{"compound": "m-ZrO₂", "system": "iridium dopant on a zirconium site (Ir_Zr), charge -2, spin 1/2, about C1 symmetry, nucleus: Ir with 4 O at 1.93 to 2.07 Å and 1 Zr at 2.83 Å, part of the defect and with the most spin", "method": "HSE06", "remark": "transition-metal guests' couplings missed their lab check; this charge is never the stable one; much of the isotropic part may be the PAW potential's error; the PAW potential made test molecules' isotropic parts too large; the orbital term is left out, and may be large; the isotropic part lacks core polarization; in a test radical the isotropic part was over 25% off the all-electron value", "iridium-193 hyperfine tensor eigenvalue closest to zero [MHz]": -16.9, "¹⁹³Ir A-tensor principal component (middle by magnitude) [MHz]": -19.1, "principal ¹⁹³Ir hyperfine coupling constant (largest in magnitude) [MHz]": -84.6}